AuCu₂Al(110) surface (Pmmm), 4.4-Å-thick slab by revPBE => density of states within about 0.2 eV of the Fermi level 0.310 states/eV per atom
PtPd₂Ni₃Si₃(010) surface (Amm2), 15.9-Å-thick slab by PBEsol => density of states within about 0.2 eV of the Fermi level 0.299 states/eV per atom